Computed values

Ba₂FeNbO₆ (space group Fm3̄m, No. 225) by MACE-MPA-0 (machine-learned potential) -> lowest zone-center optical phonon frequency (negative if imaginary) 114.7 cm⁻¹
Ba₂TiSTe₂Se (space group Immm, No. 71) by PET-MAD-S 1.6 (machine-learned potential) -> lowest zone-center optical phonon frequency (negative if imaginary) -77.68 cm⁻¹
AgHg₂GaS₄ (space group I4̄2m, No. 121) by r2SCAN -> lowest zone-center optical phonon frequency (negative if imaginary) 23.47 cm⁻¹
Pd₄Cu₅ (space group I4/mmm, No. 139) by MACE-MPA-0 (machine-learned potential) -> lowest zone-center optical phonon frequency (negative if imaginary) 93.53 cm⁻¹
As₄N₆O (space group Pnnm, No. 58) by r2SCAN+D4 -> lowest zone-center optical phonon frequency (negative if imaginary) -69.75 cm⁻¹, mean electronic dielectric constant ε∞ 4.171, directionally averaged long-wavelength refractive index 2.042
ScZr₃Co₈ (space group R3m, No. 160) by MACE-MPA-0 (machine-learned potential) -> lowest zone-center optical phonon frequency (negative if imaginary) 76.23 cm⁻¹
CsZnBi (space group P4/nmm, No. 129) by PET-MAD-S 1.6 (machine-learned potential) -> lowest zone-center optical phonon frequency (negative if imaginary) 37.16 cm⁻¹
Co₂PtNi (space group Pmmm, No. 47) by r2SCAN -> lowest zone-center optical phonon frequency (negative if imaginary) 106.3 cm⁻¹
NaNCO (space group R3m, No. 160), P = 12 GPa by PBEsol -> lowest zone-center optical phonon frequency (negative if imaginary) 173.5 cm⁻¹, mean electronic dielectric constant ε∞ 2.445, directionally averaged long-wavelength refractive index 1.563, linear birefringence (e-ray index minus o-ray index) 0.272 [lab value: NaNCO (F5_1 type, R3m) at ambient pressure: refractive index = 1.389 (at 589 nm, in the basal plane)]
LaLu5Ru4Ni2 (space group I4/mmm) by HSE06 -> lowest zone-center optical phonon frequency (negative if imaginary) 50.19 cm⁻¹
Sr₃Al (space group P4/mmm, No. 123) by LDA -> lowest zone-center optical phonon frequency (negative if imaginary) 68.71 cm⁻¹
C2H3N (space group P21/c) by LDA -> lowest zone-center optical phonon frequency (negative if imaginary) 92.25 cm⁻¹
Pd₂Ga (space group C2/m, No. 12) by HSE06 -> lowest zone-center optical phonon frequency (negative if imaginary) 58.70 cm⁻¹
Pt₅Ni₂Si₂Ge₂ (space group P3m1, No. 156) by PET-OMat-S (machine-learned potential) -> lowest zone-center optical phonon frequency (negative if imaginary) 26.74 cm⁻¹
LiNbRuPb (space group F4̄3m, No. 216) by PBEsol -> lowest zone-center optical phonon frequency (negative if imaginary) 156.7 cm⁻¹, linear birefringence (e-ray index minus o-ray index) 0.000
Ta3Cr4 (space group I4/mmm) by r2SCAN -> lowest zone-center optical phonon frequency (negative if imaginary) 57.95 cm⁻¹
Ca₃In₃Sn₂VO₁₄ (space group P321, No. 150) by PET-OMAD-S+D3(BJ) (machine-learned potential) -> lowest zone-center optical phonon frequency (negative if imaginary) -124.2 cm⁻¹
VNi₂Al (space group P4/mmm, No. 123), (001)-plane biaxial strain: +2%, cell clamped out of plane by r2SCAN -> lowest zone-center optical phonon frequency (negative if imaginary) 159.0 cm⁻¹
C₁₈H₁₂N₂O₂ (space group C2, No. 5), P = 2 GPa by PET-OMat-S+D3(BJ) (machine-learned potential) -> lowest zone-center optical phonon frequency (negative if imaginary) 50.18 cm⁻¹
YTaO₄ (space group P4̄m2, No. 115), P = 5 GPa by r2SCAN -> lowest zone-center optical phonon frequency (negative if imaginary) -165.8 cm⁻¹
MgPbZn₂Se₄ (space group I4̄2m, No. 121) by r2SCAN -> lowest zone-center optical phonon frequency (negative if imaginary) 44.64 cm⁻¹
Mn₂Pt₂Ni₇ (space group C2/m, No. 12) by PET-OMat-S (machine-learned potential) -> lowest zone-center optical phonon frequency (negative if imaginary) 83.01 cm⁻¹
ordered PbAgBiSe₁.₅S₁.₅ (space group Pm, No. 6) by MACE-MPA-0 (machine-learned potential) -> lowest zone-center optical phonon frequency (negative if imaginary) 19.91 cm⁻¹
ZrSn₂S₆ (space group P3̄m1, No. 164) by rev-vdW-DF2 -> lowest zone-center optical phonon frequency (negative if imaginary) 22.80 cm⁻¹
ZrTiCoSi2 (space group I-4m2) by PBEsol -> lowest zone-center optical phonon frequency (negative if imaginary) 117.5 cm⁻¹
HgPb₃Se₂Te₂ (space group R3m, No. 160) by PET-MAD-S 1.6 (machine-learned potential) -> lowest zone-center optical phonon frequency (negative if imaginary) 29.11 cm⁻¹
Ba₂ScAgO₄ (space group P4/mmm, No. 123) by PBEsol -> lowest zone-center optical phonon frequency (negative if imaginary) 76.48 cm⁻¹, mean electronic dielectric constant ε∞ 4.915, directionally averaged long-wavelength refractive index 2.217, linear birefringence (e-ray index minus o-ray index) 0.091
Ag₂CdGeS₂Se₂ (space group Fmm2, No. 42) by MACE-MPA-0+D3(BJ) (machine-learned potential) -> lowest zone-center optical phonon frequency (negative if imaginary) 25.15 cm⁻¹
Ti₈Rh (space group I4/mmm, No. 139) by MACE-MPA-0 (machine-learned potential) -> lowest zone-center optical phonon frequency (negative if imaginary) -84.17 cm⁻¹
Co₃AuIn₅Sn₃ (space group Cm, No. 8) by SevenNet-0 (machine-learned potential) -> lowest zone-center optical phonon frequency (negative if imaginary) 53.19 cm⁻¹
Ba₃NdZn₄ (space group P4/mmm, No. 123) by SevenNet-0 (machine-learned potential) -> lowest zone-center optical phonon frequency (negative if imaginary) 24.91 cm⁻¹
TaAlSi (space group P3₁12, No. 151) by HSE06 -> lowest zone-center optical phonon frequency (negative if imaginary) 92.17 cm⁻¹